MnNSiY, (100)-oriented film, about 7 Å thick (on the ordered crystal's own axes), with Co for the outermost Mn by DFT-r2SCAN => electronic density of states near the Fermi level (within about 0.2 eV) 0.301 states/eV per atom, spin polarization ratio near the Fermi energy -39.14 %, largest single-site spin moment (m_max) 2.430 μB
MgNi2Si2Y (10-10) [P-3m1], 7.0 Å film by DFT-PBEsol => electronic density of states near the Fermi level (within about 0.2 eV) 0.577 states/eV per atom
YTaAl [P4/nmm], (100) surface, 10.1 Å film by optB86b-vdW => electronic density of states near the Fermi level (within about 0.2 eV) 1.078 states/eV per atom
GaGeLaZn2 (010) [Imm2], 6.4 Å film by DFT-HSE06 (remark: doubtful) => electronic density of states near the Fermi level (within about 0.2 eV) 0.450 states/eV per atom
Zr2TaSiC4 [P3m1], (11-20) surface, 5.1 Å film by BEEF-vdW => electronic density of states near the Fermi level (within about 0.2 eV) 0.371 states/eV per atom
Au3InGaSb [P21/m], (001) surface, 8.1 Å film by DFT-r2SCAN => electronic density of states near the Fermi level (within about 0.2 eV) 0.325 states/eV per atom
AlAu6Pd2 (100) [C2/m], 21.1 Å film by vdW-DF3-opt2 => electronic density of states near the Fermi level (within about 0.2 eV) 0.322 states/eV per atom
B1 AmP (001), 11.2 Å film by DFT-r2SCAN => electronic density of states near the Fermi level (within about 0.2 eV) 1.516 states/eV per atom, spin polarization ratio near the Fermi energy 99.62 %, largest single-site spin moment (m_max) 6.263 μB
Cu2Ti (10-10) [P6_3/mmc], 4.2 Å film by DFT-HSE06 => electronic density of states near the Fermi level (within about 0.2 eV) 0.417 states/eV per atom, spin polarization ratio near the Fermi energy -11.29 %, largest single-site spin moment (m_max) 1.000 μB
CrPd3Au [C2/c], (001) surface, 9.0 Å film by DFT-PBEsol (remark: not the ground state) => electronic density of states near the Fermi level (within about 0.2 eV) 1.120 states/eV per atom, spin polarization ratio near the Fermi energy 59.55 %, largest single-site spin moment (m_max) 3.450 μB
CuNiSi2Zr (100) [I-4m2], 5.6 Å film by DFT-PBEsol => electronic density of states near the Fermi level (within about 0.2 eV) 0.941 states/eV per atom
AlIr4, (100)-oriented film, about 9 Å thick ({310} on the underlying cubic axes), with Co for the outermost Ir by PBEsol+SOC => electronic density of states near the Fermi level (within about 0.2 eV) 1.142 states/eV per atom, largest single-site spin moment (m_max) 1.647 μB, maximum absolute site-resolved orbital moment m_orb 0.122 μB